- Zn3YN3 (P63/mmc): r2SCAN linear strain along a (%) per 1% increase in volume 0.31, percent expansion of the c axis for 1% volume expansion 0.37
- In2CaBa2As4 (C2/m): r2SCAN+rVV10 averaged Ba self-IFC 53 N/m, averaged Ca self-IFC 69 N/m, averaged In self-IFC 116 N/m, averaged As self-IFC 93 N/m
- BeP2 (P41212): r2SCAN (remark: signs depend on the cell's orientation) Pockels coefficient r41 -0.04 pm/V
- TlLiO2 (I41/amd): r2SCAN average volume per atom 11.9 A^3/atom